{"compound": "amorphous Ga-Zn oxide (Ga:Zn = 2:1)", "system": "O atom (bonded to 3 Ga; 2.52 Å from the defect) at interstitial H (charge +1; as a hydroxyl; nearest metals Ga at 2.2 Å, Ga at 2.3 Å, Ga at 2.6 Å, Ga at 2.8 Å and Ga at 3.4 Å)", "method": "LAK on r²SCAN geometries", "remark": "such values missed their lab check; a learned potential made the glass", "¹⁷O quadrupolar coupling constant C_Q [MHz]": 4.76}
{"compound": "the aqueous cleavage of the Si-N bond of Si(OH)3-NH2 (a cluster model of silicon nitride) by H2F3⁻", "system": "3 further explicit waters, etchant at 1 mol/L, associative path", "method": "LC-ωPBE-D3(BJ)/SMD//B3LYP-D4", "remark": "this method missed its lab check", "complexation free energy at 25 °C (reactant complex minus separated reactants) [kJ/mol]": -3.3, "G_rel of the Si–F bond-forming, H-transfer transition state TS1 (25 °C, zero at separated reactants) [kJ/mol]": 20.6, "relative Gibbs energy of the intermediate adduct (25 °C, separated reactants taken as zero) [kJ/mol]": -38.3, "Gibbs free energy change ΔG on going from the separated reactants to the second TS (Si–N scission) at 25 °C [kJ/mol]": -17.4, "ΔG(separated reactants → product complex) at 25 °C [kJ/mol]": -67.9}
{"compound": "gaseous TeO2Cl⁻", "system": "singlet, anion of: chlorodioxotellurium", "method": "ωB97X-D3(BJ)", "Hirshfeld charge of the tellurium atom [e]": 0.44, "per-atom O Hirshfeld charge [e]": -0.53, "Hirshfeld charge of the chlorine atom [e]": -0.38}
{"compound": "m-HfO₂", "system": "C atom occupying an O lattice site, charge +1, spin 1/2, on the O site with 3 Hf at a mean 2.08 Å, about C1 symmetry, nucleus: O with 1 C at 1.46 Å and 3 Hf at 2.20 to 2.22 Å, 1.46 Å from the atom with the most spin", "method": "hybrid DFT (HSE06)", "Fermi contact hyperfine coupling a_iso of ¹⁷O [MHz]": -10.3, "electron–nuclear dipolar coupling constant T for ¹⁷O (A∥ = A_iso + 2T) [MHz]": -11.3, "electric quadrupole interaction constant eQV_zz/h of O-17 [MHz]": -7.40, "electric field gradient asymmetry parameter": 0.41, "∫(ρ↑ − ρ↓) dV over the atom's Voronoi cell [electrons]": 0.069, "atomic s spin population ρs (PAW sphere) [electrons]": 0.001}